Simulation summary

Crystal & Symmetry & System & Method & Remark & Result & experimental value \\
\hline
zinc-blende AlAs & - & - & GGA-PBEsol & - & calculated lowest direct band-gap energy E$_{dir}$ 1.669 eV & smallest direct gap 3.14 eV (zincblende, 300 K, transmission) \\
L11 PtCu & - & - & GGA-PBE & - & average Fermi velocity 7.608 10⁵ m/s & - \\
Nb3 Ru8 Ti1 & P$\bar{4}$m2, tetragonal & - & MACE-MPA-0 (machine-learned potential) & - & volume per atom 15.5 Å³ per atom & - \\
C1 Hf1 N1 Ti1 & Cm, monoclinic & +0.75% uniaxial strain along [010] & GGA-PBEsol & - & density of electronic states g(E) within roughly 0.4 eV on either side of the Fermi level 0.285 states/eV per atom; total energy per atom referenced to zero strain 0.840 meV/atom; stress along the uniaxial loading direction (positive for tension) 3.474 GPa & - \\
ordered SnS$_{1.5}$Se$_{0.5}$ & P3m1, trigonal & at 1.5 GPa & r²SCAN+D3(BJ) & - & lattice constant a 3.597 Å; lattice parameter c 12.05 Å; D$_{calc}$ 5.072 g cm⁻³; mean NN distance 2.629 Å; mean distance between the tin site and the 6 closest atoms 2.638 Å & - \\
B2 O3 & R$\bar{3}$c, rhombohedral & +3% biaxial strain in the (0001) plane, other dimensions held & rev-vdW-DF2 & - & total energy per atom referenced to zero strain 16.94 meV/atom; avg. in-plane stress (+ = tension) 8.932 GPa & - \\
Ca2 O6 Pb1 Ti1 & P4/mmm, tetragonal & - & GGA-PBE & without LO-TO splitting & highest-frequency Γ mode without LO–TO splitting 777 cm-1 & - \\
SiS2 & Pa-3 & - & LDA & - & formation energy per atom -0.39 eV atom⁻¹ & SiS2 (Ibam): formation enthalpy -250.6 kJ/mol (298 K) \\
Fe2 O4 Pb1 & Cc, monoclinic & - & GGA-PBE & - & max. atomic spin moment m$_s$ 3.525 μB & - \\
Hg1 Sb2 Si1 & R3m, rhombohedral & - & PET-OMAD-S (machine-learned potential) & - & second-order elastic constant C$_{44}$ 16.67 GPa & - \\
osbornite (TiN) & - & +0.75% biaxial strain in the (001) plane & GGA-PBEsol & - & lowest ω$_{opt}$(Γ) (< 0 if imaginary) 512.4 cm-1 & - \\
orthorhombic perovskite BaPbO$_3$ & - & - & LDA & - & calculated lowest direct band-gap energy E$_{dir}$ 0.237 eV & - \\